In₈IrSc₂ (P4/mmm, No. 123) was studied in DFT (r2SCAN), where its formation energy equals -0.40 eV/atom.
Within DFT (r2SCAN), Au₆CaLa₅ (Immm, No. 71) is found to have a formation energy of -0.84 eV/atom.